First-principles data

- strontium vanadium nitride (Sr3VN3) (Cmcm), neutral Va_Sr defect (site 2 of 2), pure-element reservoirs, 28-atom supercell: HSE06 formation energy 3.4 eV
- D024 TiNi3, (0001) surface, thickness t = 14.4 Å: LDA (remark: doubtful) work function 5.2 eV
- Zr4Se3Te5 (Pm), sheet, 2 layers: r2SCAN+D3(BJ) density of states within about 0.2 eV of the Fermi level 0.127 states/eV per atom
- Sr2Ag2ZrSe4S (Cm): r²SCAN hole mass (harmonic mean over directions) 0.425 m_e, energy of mixing from Sr2Ag2ZrS5 and Sr2Ag2ZrSe5 in the C2/m structure 3.490 meV/atom